DFT results

With PBEsol, we obtain for the band of the Si-O stretch of OH bonded to Mg and Si (one mode per cell) at the reacting site after the step O-SiMe3* + MgCp2 → O-Mg(C5H5)* + Si(C5H5)Me3 (earlier: SiMe3(NMe2) binds at O-H and loses NMe2 as HNMe2) on α-cristobalite SiO2(101) with 4.9 single silanols per nm² (1.6 nm² cell) (remark: not checked against measurements; the product may have lower forms; rough, from few k-points) an infrared band strength per cell, summed over the two in-plane axes of 73 km/mol.
With r2SCAN+rVV10, we obtain for the band of the antisymmetric deformation of GeH3 bonded to Sn (mixed with the antisymmetric deformation of GeH3 bonded to Si; 2 modes per cell) at the reacting site after the step Ge2H6(g) → GeH3* + GeH3* (at the two atoms of one dimer (bare Si and bare Sn)) on (2×1) Si(001) with H termination everywhere else (2.4 nm² cell) (remark: not checked against measurements; the product may have lower forms) an IR intensity per cell with the field normal to the surface of 5.6 km/mol.